Computed values

formula & space group & functional & result \\
\hline
Au in contact with InP (001) & - & r²SCAN & interface energy per unit area 0.389 J/m2 \\
LaYScAlO$_{6}$ & P4$_{2}$ & evGW0 from r2SCAN & E$_{g}$^dir (evGW₀) 8.24 eV \\
P-3m1 SnS2(0001) on Fm-3m NaBr(100) & - & r2SCAN+rVV10 & W$_{sep}$ 0.193 J/m2; shortest interatomic distance across the interface 3.29 Å; interfacial dipole energy -0.0885 eV \\
KNaTiMn$_{2}$As$_{2}$O$_{2}$ & I4mm & r²SCAN & formation energy per atom -1.51 eV atom⁻¹ \\